We ran DFT (LDA) on the (100) face of C38-type manganese aluminum germanide (3.8 Å thin film) (remark: doubtful: it includes the strain energy of another functional's geometry) and found that its surface energy per unit area is 1.73 J m-2.